{"compound": "HfTi3Ni4Ga2Bi2", "space_group": "C2", "method": "HSE06 hybrid DFT", "mixing enthalpy with respect to I-42d Hf2Ni2GaBi and I-42d Ti2Ni2GaBi [meV per atom]": 8.249}